DFT results

With DFT-HSE06, we obtain for Sr incorporated on the Al sublattice in aluminum nitride (charge +2, spin 3/2, about Cs symmetry, nucleus: N with 4 Al at 1.87 to 1.89 Å, 2.78 Å from the atom with the most spin) (remark: the ground state is unsure) a principal component of A(¹⁴N) with the smallest absolute value of 0.00 MHz, a nitrogen-14 hyperfine interaction tensor eigenvalue with the middle absolute value of -0.01 MHz, a principal ¹⁴N hyperfine coupling constant of largest magnitude of 4.08 MHz and a core contribution to A_iso(¹⁴N) of -1.30 MHz.